{"compound": "PdRhSc2", "space_group": "Fm-3m", "method": "r2SCAN", "interband part of Im ε(ω) at a photon energy of 3 eV": 6.4, "interband part of Im ε(ω) at a photon energy of 5 eV": 15}
{"compound": "AgScPo2", "space_group": "P-3m1", "method": "r2SCAN+rVV10", "E(VB) − E(VB−1) [eV]": 0.00}
{"compound": "CsK2HoP2O8", "space_group": "P-3m1", "method": "r2SCAN", "E(VB) − E(VB−1) [eV]": 0.00}
{"compound": "TiPd6Al5", "space_group": "Immm", "method": "r2SCAN", "interband part of Im ε(ω) at a photon energy of 3 eV": 6.0, "interband part of Im ε(ω) at a photon energy of 5 eV": 7.5}
{"compound": "MnW3Ta4", "space_group": "P4/mmm", "method": "r2SCAN", "formation energy per atom [eV per atom]": -0.1}
{"compound": "Al13Au9Sr4", "space_group": "P-6m2", "method": "r2SCAN", "5d orbital population per Au atom (occupied states)": 9.6, "DOS-weighted average of E − EF over occupied Au 5d states [eV]": -5.67, "3p orbital population per Al atom (occupied states)": 2.4, "DOS-weighted average of E − EF over occupied Al 3p states [eV]": -3.45}
{"compound": "UCs3I2Cl6", "space_group": "C2/m", "method": "HSE06", "theoretical band gap [eV]": 1.7}
{"compound": "magnesium gallium sulfide", "space_group": "R-3m", "method": "r2SCAN+rVV10", "electron DOS effective mass [m₀]": 0.24, "electron effective density of states (Nc) at 300 K [cm⁻³]": 2.9e+18, "E_CB2 − E_CB1 [eV]": 0.44, "hole effective mass mh* [m₀]": 2.5, "valence band DOS mass [m₀]": 5.8, "effective density of states for holes at T = 300 K [cm⁻³]": 3.5e+20}
{"compound": "CeTeSe", "space_group": "Immm", "method": "r2SCAN+rVV10", "plasma frequency ωp [eV]": 3.05, "square root of the mean-square Fermi velocity [×10⁵ m/s]": 3.26, "electrical resistivity times electron MFP [×10⁻¹⁶ Ω m²]": 44.6, "lowest plasma frequency ωp [eV]": 0.24, "Drude plasma energy (maximum over directions) [eV]": 5.24, "resistivity × MFP along the best axis [×10⁻¹⁶ Ω m²]": 19.1}
{"compound": "C9H6N12S4Zn4", "space_group": "R3m", "method": "HSE06", "theoretical band gap [eV]": 4.9}
{"compound": "TcCuF7", "space_group": "C2/c", "method": "r2SCAN shifted to the HSE06 gap", "n (λ = 589 nm, E at 19° to a)": 1.69, "index of refraction for b-polarized light (589 nm)": 1.75, "refractive index (589 nm, 49° from c)": 1.83}
{"compound": "Rh3CaGe2", "space_group": "P6/mmm", "method": "r2SCAN", "bulk resistivity times mean free path along the axis where the product is largest [×10⁻¹⁶ Ω m²]": 29.7}